Calculated properties

Task: estimate the r2SCAN meta-GGA result for Ba4Ir3Si20 (Pm-3n).
Answer: computed E_g 0.00 eV

Task: estimate the r2SCAN meta-GGA result for LaNiSb(11-24) (P6_3/mmc) (no spin).
Answer: E_vac − E_F 3.13 eV

Task: estimate the r2SCAN meta-GGA result for Be2GaPN4(010) (Pmn2_1).
Answer: surface energy γ 1.30 J/m²

Task: estimate the r2SCAN+rVV10 result for Ba2IF3 (P4/nmm).
Answer: self-trapping energy for holes 0.43 eV, STH level depth 1.44 eV and hole polaron migration barrier 0.08 eV

Q: What does r2SCAN meta-GGA give for CuBe2ScO4(11-20) (P-3m1)?
A: The ionisation energy is 3.81 eV.

Q: What does r2SCAN+rVV10 give for Ga2Te2S (Cc)?
A: The V/N is 28.4 A^3/atom.

Task: estimate the r2SCAN meta-GGA result for LiTb2Ni2 (P4/mbm).
Answer: ρ 7.48 g/cm^3, ΔE vs. competing phases 69 meV/atom and density of states at the Fermi level 0.60 per eV per atom

Q: What does HSE06 hybrid DFT give for BaCa6Bi2SiO6 (Cmcm)?
A: The computed E_g is 1.72 eV.

Q: What does r2SCAN+rVV10 give for La2Au2In(201) (P4/mbm)?
A: The surface energy γ is 1.03 J/m².

Q: What does r2SCAN meta-GGA give for Ti6V4Fe3Ir3Bi2 (I-4m2) (remark: the magnetic order is undecided)?
A: The maximum magnetic moment on an individual atom is 2.05 μB, the μ_0M is 0.00 T and the abs(P(E_F)) is 0.00 %.

Task: estimate the r2SCAN+rVV10 result for NaCaHO (P2_1/m).
Answer: V/N 13.6 A^3/atom

Q: What does HSE06 hybrid DFT give for scandium(III) selenide (Fddd)?
A: The computed E_g (direct) is 1.47 eV.
When it is measured, the band gap is 2.13 eV.

Q: What does r2SCAN meta-GGA give for Sc3In(AsO4)4 (P-4m2)?
A: The modulus of rigidity (G) is 73 GPa and the Young's modulus (Y) is 190 GPa.

Q: What does r2SCAN+rVV10 give for TlAlO2(OH)2 (Pc)?
A: The ρ is 6.25 g/cm^3, the ΔE vs. competing phases is 91 meV/atom and the cohesive energy E_c is 4.42 eV/atom.

Q: What does r2SCAN meta-GGA give for Heusler Pd2MnSb(211)?
A: The E_vac − E_F is 4.43 eV.

Task: estimate the r2SCAN meta-GGA result for Sr4TaO6 (R-3c).
Answer: ΔH_f -3.00 eV/atom